First-principles data

Formula; Case; Method; Remark; Site-averaged Sn polar displacement δ_a [Å]; avg. Sn polar shift ∥ b [Å]; Average c-axis polar displacement of tin atoms [Å]; Ionic polarization P_ion (nominal charges) [μC/cm²]
Ruddlesden–Popper (RP) compound Sr3Sn2O7; fully relaxed, space group Cmc2_1, axes of the ideal Ruddlesden-Popper cell with a ≤ b; r²SCAN+rVV10; not checked against measurements; 0.004; 0.004; 0.000; 2.4